Computed values

1. Ba2TiSnO6 in Fm-3m, neutral Ti vacancy, 40-atom cell: HSE06 calculated widest band gap in the vicinity of the Fermi level 3.902 eV, calculated electronic gap between occupied and empty levels 0.000 eV, total magnetization of the cell 4 Bohr magnetons, highest spin moment of any atom 0.406 Bohr magnetons
2. (100)-oriented Co1 Rh1 Ta1 Zn1 surface in #119, 8.0 Å thick: r2SCAN work function Φ 4.63 eV
3. Nb1 Te4 Zr1 in #164, vanadium atom occupying a niobium lattice site, 1-in-4 replacement: PBEsol+DMFT largest long-lived d-shell local moment in the paramagnetic state 2.351 Bohr magnetons, maximum equal-time d-shell moment 2.772 Bohr magnetons
4. La2Rh4Ga3Al in P-4m2, neutral Rh-on-Ga antisite (5-fold site), 30-atom cell: HSE06 density of states N(E) averaged over approximately E_F ± 0.4 eV 0.429 states/eV per atom
5. In1 Sn3, (0001)-oriented film, approximately 11 Å thick, with Pb on the outermost In sites: HSE12s+SOC calculated bandgap 0.00 eV
6. Al3 As5 B2 in #44: PET-OMat-S+D3(BJ) (machine-learned potential) Debye temperature from elastic wave velocities 454.3 K
7. (100)-oriented Pd2 Y1 Zn4 surface in #136, 11.0 Å thick: optB88-vdW calculated bandgap 0.00 eV
8. Al3 Mg2 Rh1 in #166: PBEsol bulk modulus B_0 97 GPa
9. Mg1 O3 V1 in #63, Ta_V defect, 1-in-6 replacement: r2SCAN substitution energy 0.47 eV
10. Fe4 Ni1 Pd4 in #139: HSEsol (remark: doubtful: the run may have ended in a false, metastable or unconverged electronic or spin state) magnetization M 1.68 Bohr magnetons per atom
11. Au1 Fe1 Sb4 in #10: MS-PBEl calculated bandgap 0.00 eV
12. Mg2 Mo3 O8 in #186: HSE06 (remark: doubtful: the cell's symmetry or starting geometry may have kept it from a lower structure) ΔH_f -2.20 eV/atom
13. HfPt2S6 in R-3, sheet, 1 layer: PET-OMAD-S+D3(BJ) (machine-learned potential) cleavage energy E_cl 0.68 J m⁻²
14. YScSe2 in P4/mmm: r2SCAN+SOC density of states N(E) averaged over approximately E_F ± 0.4 eV 0.602 states/eV per atom
15. Mo2 Nb2 S3 Se5 in #156: LDA density of states N(E) averaged over approximately E_F ± 0.4 eV 0.460 states/eV per atom
16. (010)-oriented Al6 Ir5 Rh1 surface in #65, 6.3 Å thick: HISS calculated bandgap 0.00 eV
17. TaW3MoN5 in P3m1, neutral Mo-on-W antisite (site 1 of 3), 40-atom cell: HSE06 density of states N(E) averaged over approximately E_F ± 0.4 eV 0.377 states/eV per atom
18. (110)-oriented Cu1 Ir1 Ti4 surface in #123, 8.5 Å thick: HSE03 (remark: doubtful: it includes the strain energy of another functional's geometry) surface energy σ 2.23 J m⁻²
19. galena (PbS), Sb_S defect, 6.25% Sb-doped: LDA calculated electronic gap between occupied and empty levels 0.000 eV, calculated widest band gap in the vicinity of the Fermi level 0.341 eV [expt.: undoped PbS (Fm-3m): band gap 0.41 eV (direct)]
20. Au3 Ba3 Ge1 In6 Si2 in #42: PET-OMat-S (machine-learned potential) G_VRH 24.75 GPa, Young's modulus (Voigt–Reuss–Hill average) 63.61 GPa, maximum zone-centre phonon frequency ω_max of the modelled cell 266.4 cm⁻¹, E_mix (ref. BaAuIn₂Ge and BaAuIn₂Si, both I4mm) 0.414 meV atom⁻¹, Poisson's ratio (Voigt–Reuss–Hill average) 0.285, longitudinal sound speed in the polycrystalline material 3.273 km s⁻¹
21. ordered Mg₀.₈Zn₀.₂In in #2: PBEsol+D3(BJ) (remark: doubtful) density of states N(E) averaged over approximately E_F ± 0.2 eV 0.371 states/eV per atom
22. cation-ordered rock-salt Li₃NbO₄, Au_Nb defect, 1-in-4 replacement: LAK calculated widest band gap in the vicinity of the Fermi level 2.727 eV, calculated electronic gap between occupied and empty levels 2.727 eV
23. Al1 As4 Ga5 P2 in #8: HSE06 (remark: doubtful: it includes the strain energy of another functional's geometry) ΔH_f -0.51 eV/atom
24. Ag2GeS3 in Cc, (010) surface, 18.1 Å film: r2SCAN surface energy σ 0.37 J m⁻²
25. CsRbZn2P2 in P-3m1, K substituting for Cs, 1 in 4: rev-vdW-DF2 (remark: doubtful: it includes the strain energy of another functional's geometry) substitution energy 0.10 eV
26. C3 N2 Zr5 in #166, neutral v_Zr defect (site 2 of 3), 40-atom supercell: r2SCAN density of states N(E) averaged over approximately E_F ± 0.4 eV 0.157 states/eV per atom
27. As1 Cl1 Se1 in #186, freestanding sheet, 5-layer: HISS (remark: doubtful: the k-mesh, or the interpolation on it, may be too coarse) work function Φ 7.91 eV
28. Mg1 Pb2 Se3 in #164, Cl_Se defect (site 3 of 4), 1-in-18 replacement: r2SCAN+rVV10 substitution energy -0.27 eV
29. Hg3ZrSe2Br6 in P21/c, (001) surface, 13.5 Å film: r2SCAN conduction band minimum below the vacuum level 4.32 eV
30. Hf3Rh2PdGaAl2 in Amm2, (010) surface, 12.4 Å film: PBEsol density of states N(E) averaged over approximately E_F ± 0.2 eV 0.721 states/eV per atom
31. HfZrGe2 in Pmc21: PBEsol ΔH_f -0.82 eV/atom
32. (101)-oriented Mo4 Rh1 V5 surface in #123, 8.9 Å thick: PBEsol density of states N(E) averaged over approximately E_F ± 0.2 eV 1.025 states/eV per atom